First-principles data

Sc3GeN2 (P63/mmc) / PET-MAD-S 1.6 (machine-learned potential) / elastic constant C44 124.6 GPa / Poisson's ratio (Hill average) 0.179 / longitudinal speed of sound in a polycrystal 8.046 km/s / transverse speed of sound in a polycrystal 5.032 km/s / elastic Debye temperature 687.0 K
PbHfN$_2$O$_8$ (P$\bar{3}$) / MACE-MPA-0 (machine-learned potential) / elastic constant C44 26.81 GPa / Poisson's ratio (Hill average) 0.275 / longitudinal speed of sound in a polycrystal 4.175 km/s / transverse speed of sound in a polycrystal 2.327 km/s / elastic Debye temperature 334.8 K
Ca4P2HBr (R-3m) / PET-OMat-S+D3(BJ) (machine-learned potential) / elastic constant C44 28.25 GPa / Poisson's ratio (Hill average) 0.238 / longitudinal speed of sound in a polycrystal 4.786 km/s / transverse speed of sound in a polycrystal 2.806 km/s / elastic Debye temperature 325.0 K
CoNiAl$_6$ (R3m) / EAM (force field) / elastic constant C44 28.82 GPa / Poisson's ratio (Hill average) 0.312 / longitudinal speed of sound in a polycrystal 5.379 km/s / transverse speed of sound in a polycrystal 2.811 km/s / elastic Debye temperature 376.9 K
Mg3Y3AuSi2 (P-62m) / PET-MAD-S 1.6 (machine-learned potential) / elastic constant C44 65.31 GPa / Poisson's ratio (Hill average) 0.211 / longitudinal speed of sound in a polycrystal 5.190 km/s / transverse speed of sound in a polycrystal 3.142 km/s / elastic Debye temperature 370.6 K
Rb$_2$HCl (P4/mmm) / PET-OMAD-S (machine-learned potential) / elastic constant C44 6.04 GPa / Poisson's ratio (Hill average) 0.240 / longitudinal speed of sound in a polycrystal 3.126 km/s / transverse speed of sound in a polycrystal 1.829 km/s / elastic Debye temperature 189.7 K
Ir$_3$Au (I4/mmm) / MACE-MPA-0 (machine-learned potential) / elastic constant C44 147.3 GPa / Poisson's ratio (Hill average) 0.323 / longitudinal speed of sound in a polycrystal 4.639 km/s / transverse speed of sound in a polycrystal 2.371 km/s / elastic Debye temperature 321.2 K
CrMnCu$_6$ (P4/mmm) / PET-OMat-S (machine-learned potential) (remark: not the ground state) / elastic constant C44 66.97 GPa / Poisson's ratio (Hill average) 0.342 / longitudinal speed of sound in a polycrystal 4.598 km/s / transverse speed of sound in a polycrystal 2.253 km/s / elastic Debye temperature 323.7 K
Ni$_{12}$In$_3$Sn (P4/mmm) / SevenNet-l3i5 (machine-learned potential) / elastic constant C44 74.26 GPa / Poisson's ratio (Hill average) 0.343 / longitudinal speed of sound in a polycrystal 4.973 km/s / transverse speed of sound in a polycrystal 2.433 km/s / elastic Debye temperature 346.1 K
MoTi4N5 (I4/mmm), on the lattice of HfTi4N5 / SevenNet-0 (machine-learned potential) / elastic constant C44 58.37 GPa / Poisson's ratio (Hill average) 0.323 / longitudinal speed of sound in a polycrystal 7.873 km/s / transverse speed of sound in a polycrystal 4.024 km/s / elastic Debye temperature 620.7 K
AlB$_2$N$_2$As (P3m1) / PET-MAD-S 1.6 (machine-learned potential) / elastic constant C44 122.0 GPa / Poisson's ratio (Hill average) 0.259 / Vickers hardness (empirical estimate) 16.10 GPa / longitudinal speed of sound in a polycrystal 8.820 km/s / transverse speed of sound in a polycrystal 5.029 km/s / elastic Debye temperature 773.7 K
Li2MgSnTe4 (I-4) / PET-OMat-S (machine-learned potential) / elastic constant C44 13.21 GPa / Poisson's ratio (Hill average) 0.321 / longitudinal speed of sound in a polycrystal 2.898 km/s / transverse speed of sound in a polycrystal 1.489 km/s / elastic Debye temperature 153.7 K
Co$_2$Ni$_2$GaSb (P$\bar{6}$m2) / MACE-MPA-0 (machine-learned potential) / elastic constant C44 16.70 GPa / Poisson's ratio (Hill average) 0.424 / longitudinal speed of sound in a polycrystal 4.766 km/s / transverse speed of sound in a polycrystal 1.726 km/s / elastic Debye temperature 249.5 K
Hf$_2$VIn (P4/mmm) / MACE-MPA-0 (machine-learned potential) / elastic constant C44 70.13 GPa / Poisson's ratio (Hill average) 0.302 / longitudinal speed of sound in a polycrystal 4.114 km/s / transverse speed of sound in a polycrystal 2.190 km/s / elastic Debye temperature 269.3 K
LaMnNP (P4/nmm) / MACE-MPA-0 (machine-learned potential) / elastic constant C44 79.76 GPa / Poisson's ratio (Hill average) 0.301 / longitudinal speed of sound in a polycrystal 6.056 km/s / transverse speed of sound in a polycrystal 3.233 km/s / elastic Debye temperature 439.1 K
YAu3B2 (P6/mmm) / SevenNet-0 (machine-learned potential) / elastic constant C44 37.83 GPa / Poisson's ratio (Hill average) 0.454 / longitudinal speed of sound in a polycrystal 4.538 km/s / transverse speed of sound in a polycrystal 1.315 km/s / elastic Debye temperature 176.6 K
Ta$_3$Ni$_4$ (I4/mmm) / MACE-MPA-0 (machine-learned potential) / elastic constant C44 89.33 GPa / Poisson's ratio (Hill average) 0.314 / longitudinal speed of sound in a polycrystal 4.508 km/s / transverse speed of sound in a polycrystal 2.349 km/s / elastic Debye temperature 324.6 K
BaSrSc4O8 (P-31m) / rigid-ion Morse (force field) / elastic constant C44 24.66 GPa / Poisson's ratio (Hill average) 0.390
ScCoNiGe$_2$ (I$\bar{4}$m2) / SevenNet-0 (machine-learned potential) / elastic constant C44 27.36 GPa / Poisson's ratio (Hill average) 0.407 / longitudinal speed of sound in a polycrystal 4.969 km/s / transverse speed of sound in a polycrystal 1.967 km/s / elastic Debye temperature 269.1 K
ZrCr$_2$Pd$_9$ (P4/mmm) / PET-OMat-S (machine-learned potential) / elastic constant C44 95.90 GPa / Poisson's ratio (Hill average) 0.283 / longitudinal speed of sound in a polycrystal 4.795 km/s / transverse speed of sound in a polycrystal 2.639 km/s / elastic Debye temperature 352.3 K
Pd$_3$Cu$_2$ (R$\bar{3}$m) / EAM (force field) / elastic constant C44 36.59 GPa / Poisson's ratio (Hill average) 0.383 / longitudinal speed of sound in a polycrystal 4.558 km/s / transverse speed of sound in a polycrystal 1.982 km/s / elastic Debye temperature 277.7 K
AgBGeO$_4$ (I$\bar{4}$) / MACE-MPA-0+D3(BJ) (machine-learned potential) / elastic constant C44 24.30 GPa / Poisson's ratio (Hill average) 0.373 / longitudinal speed of sound in a polycrystal 5.644 km/s / transverse speed of sound in a polycrystal 2.541 km/s / elastic Debye temperature 370.5 K
La$_2$AgPb (Fm$\bar{3}$m) / HSE06 / elastic constant C44 25.78 GPa / Poisson's ratio (Hill average) 0.340 / longitudinal speed of sound in a polycrystal 3.109 km/s / transverse speed of sound in a polycrystal 1.530 km/s / elastic Debye temperature 164.1 K
Sc$_2$PtAl$_4$Ge$_2$ (I4/mmm) / PET-OMat-S (machine-learned potential) / elastic constant C44 39.93 GPa / Poisson's ratio (Hill average) 0.301 / longitudinal speed of sound in a polycrystal 5.206 km/s / transverse speed of sound in a polycrystal 2.777 km/s / elastic Debye temperature 350.8 K
GdSH (P$\bar{6}$m2) / MACE-MPA-0 (machine-learned potential) / elastic constant C44 58.02 GPa / Poisson's ratio (Hill average) 0.197 / longitudinal speed of sound in a polycrystal 5.065 km/s / transverse speed of sound in a polycrystal 3.112 km/s / elastic Debye temperature 408.0 K
Co$_3$Zn$_4$ (R$\bar{3}$m) / SevenNet-l3i5 (machine-learned potential) (remark: doubtful: the cells may differ in a second way, such as a distortion that only some of them made, so their differences needn't come from the stated change) / elastic constant C44 22.05 GPa
Co$_2$Ni$_2$GeSi (P4mm) / MACE-MPA-0 (machine-learned potential) / elastic constant C44 45.97 GPa / Poisson's ratio (Hill average) 0.383
Pb$_2$SnMgTe$_4$ (R$\bar{3}$m) / SevenNet-0 (machine-learned potential) / elastic constant C44 33.67 GPa / Poisson's ratio (Hill average) 0.280 / longitudinal speed of sound in a polycrystal 3.138 km/s / transverse speed of sound in a polycrystal 1.734 km/s / elastic Debye temperature 180.4 K
Cd6ZnS3Te4 (R3m) / PET-MAD-S 1.6 (machine-learned potential) / elastic constant C44 11.16 GPa / Poisson's ratio (Hill average) 0.357 / longitudinal speed of sound in a polycrystal 3.491 km/s / transverse speed of sound in a polycrystal 1.647 km/s / elastic Debye temperature 178.0 K
VW$_2$AlC$_2$ (P6$_3$/mmc) / PET-OMat-S (machine-learned potential) / elastic constant C44 128.2 GPa / Poisson's ratio (Hill average) 0.283 / longitudinal speed of sound in a polycrystal 6.095 km/s / transverse speed of sound in a polycrystal 3.354 km/s / elastic Debye temperature 487.4 K
In3AlSb2As2 (P3m1) / PET-MAD-S 1.6 (machine-learned potential) / elastic constant C44 20.26 GPa / Poisson's ratio (Hill average) 0.294 / Vickers hardness (empirical estimate) 3.689 GPa / longitudinal speed of sound in a polycrystal 3.992 km/s / transverse speed of sound in a polycrystal 2.156 km/s / elastic Debye temperature 230.1 K
SrPt$_3$B (P4mm), same cell size and shape as CaPt$_3$B / PET-OMat-S (machine-learned potential) / elastic constant C44 43.37 GPa / Poisson's ratio (Hill average) 0.366 / longitudinal speed of sound in a polycrystal 4.261 km/s / transverse speed of sound in a polycrystal 1.957 km/s / elastic Debye temperature 260.1 K